Calculated properties

formula; symmetry; case; functional; remark; result
rutile tin(IV) oxide; P42/mnm; Pd_{Sn}, ground-state structure at each charge state q; r2SCAN meta-GGA; not checked against measurements; "lowest principal elastic dipole moment at charge 0 (positive sign: defect expands the lattice) -6.1 eV; intermediate eigenvalue of the elastic dipole tensor in charge state 0 (positive for lattice expansion) -5.3 eV; highest principal component of the elastic dipole tensor, P_max (charge state 0, positive for expansion of the host) -4.5 eV"
wurtzite GaN; P63mc; Zn on Ga's site next to a vacancy of N, in its lowest form at each charge; r2SCAN meta-GGA; not checked against measurements; "lowest principal elastic dipole moment at charge 0 (positive sign: defect expands the lattice) -2.3 eV; intermediate eigenvalue of the elastic dipole tensor in charge state 0 (positive for lattice expansion) -2.3 eV; highest principal component of the elastic dipole tensor, P_max (charge state 0, positive for expansion of the host) -1.1 eV"
c-boron nitride; -; vanadium at an interstitial site, in the lowest-energy configuration along its migration path; r2SCAN meta-GGA; "a rival form or path lies close; not checked against measurements"; "P_min (q = +2, EF at VBM), lowest principal value of the elastic dipole tensor Pij (P > 0 for expansion) 31.8 eV; intermediate principal double-force moment of the defect (elastic dipole, positive = expansive), charge +2, Fermi level at the top of the valence band 54.3 eV; largest elastic dipole eigenvalue at charge +2, Fermi energy at the valence-band maximum (positive if the lattice expands) 54.3 eV"
beta-gallia; -; nearest-neighbor F_{O}–Ca_{Ga} pair, ground-state structure at each charge state q; HSE06 hybrid DFT; not checked against measurements; "lowest principal elastic dipole moment at charge 0 (positive sign: defect expands the lattice) 12.5 eV; intermediate eigenvalue of the elastic dipole tensor in charge state 0 (positive for lattice expansion) 14.2 eV; highest principal component of the elastic dipole tensor, P_max (charge state 0, positive for expansion of the host) 17.4 eV"
α-quartz SiO2; P3221; C on Si's site next to a vacancy of Si, in its lowest form at each charge; DD-r²SCAN; "depends on the cell's size; not checked against measurements"; "lowest principal elastic dipole moment at charge 0 (positive sign: defect expands the lattice) -31.3 eV; intermediate eigenvalue of the elastic dipole tensor in charge state 0 (positive for lattice expansion) -8.8 eV; highest principal component of the elastic dipole tensor, P_max (charge state 0, positive for expansion of the host) 15.4 eV"
tetragonal germanium oxide; -; Ta_{Ge}, ground-state structure at each charge state q; DD-r²SCAN; not checked against measurements; "P_min (q = +1, EF at VBM), lowest principal value of the elastic dipole tensor Pij (P > 0 for expansion) 11.5 eV; intermediate principal double-force moment of the defect (elastic dipole, positive = expansive), charge +1, Fermi level at the top of the valence band 12.5 eV; largest elastic dipole eigenvalue at charge +1, Fermi energy at the valence-band maximum (positive if the lattice expands) 17.0 eV"
hafnium(IV) silicate; I41/amd; nearest-neighbor H_{i}–Y_{Hf} pair, ground-state structure at each charge state q; DD-r²SCAN; not checked against measurements; "lowest principal elastic dipole moment at charge 0 (positive sign: defect expands the lattice) 12.4 eV; intermediate eigenvalue of the elastic dipole tensor in charge state 0 (positive for lattice expansion) 15.0 eV; highest principal component of the elastic dipole tensor, P_max (charge state 0, positive for expansion of the host) 17.3 eV"
baddeleyite (zirconium oxide); -; nearest-neighbor V_{O}–Ta_{Zr} pair, ground-state structure at each charge state q; HSE06 hybrid DFT; not checked against measurements; "P_min (q = -1, EF at VBM), lowest principal value of the elastic dipole tensor Pij (P > 0 for expansion) -9.5 eV; intermediate principal double-force moment of the defect (elastic dipole, positive = expansive), charge -1, Fermi level at the top of the valence band -4.7 eV; largest elastic dipole eigenvalue at charge -1, Fermi energy at the valence-band maximum (positive if the lattice expands) -1.3 eV"
ordered Hf0.5Zr0.5O2; Pc; nearest-neighbor Sr_{Hf}–Sc_{Hf} pair, alloy with ordered site occupancies, energetically preferred defect structure taken separately for each charge; r2SCAN meta-GGA; not checked against measurements; "P_min (q = -1, EF at VBM), lowest principal value of the elastic dipole tensor Pij (P > 0 for expansion) 13.1 eV; intermediate principal double-force moment of the defect (elastic dipole, positive = expansive), charge -1, Fermi level at the top of the valence band 19.0 eV; largest elastic dipole eigenvalue at charge -1, Fermi energy at the valence-band maximum (positive if the lattice expands) 24.0 eV"
4H-carborundum; P63mc; nearest-neighbor V_{C}–Si_{C} pair, ground-state structure at each charge state q; r2SCAN meta-GGA; not checked against measurements; "P_min (q = +1, EF at VBM), lowest principal value of the elastic dipole tensor Pij (P > 0 for expansion) 8.6 eV; intermediate principal double-force moment of the defect (elastic dipole, positive = expansive), charge +1, Fermi level at the top of the valence band 19.9 eV; largest elastic dipole eigenvalue at charge +1, Fermi energy at the valence-band maximum (positive if the lattice expands) 29.1 eV"
magnesium monoxide; Fm-3m; nearest-neighbor Li_{Mg}–Ga_{Mg} pair, ground-state structure at each charge state q; HSEsol; not checked against measurements; "lowest principal elastic dipole moment at charge 0 (positive sign: defect expands the lattice) -2.8 eV; intermediate eigenvalue of the elastic dipole tensor in charge state 0 (positive for lattice expansion) -2.2 eV; highest principal component of the elastic dipole tensor, P_max (charge state 0, positive for expansion of the host) -2.0 eV"
diamond cubic elemental silicon; -; nearest-neighbor V_{Si}–S_{Si} pair, ground-state structure at each charge state q; r2SCAN meta-GGA; -; "P_min (q = +1, EF at VBM), lowest principal value of the elastic dipole tensor Pij (P > 0 for expansion) -21.9 eV; intermediate principal double-force moment of the defect (elastic dipole, positive = expansive), charge +1, Fermi level at the top of the valence band -6.5 eV; largest elastic dipole eigenvalue at charge +1, Fermi energy at the valence-band maximum (positive if the lattice expands) 2.6 eV"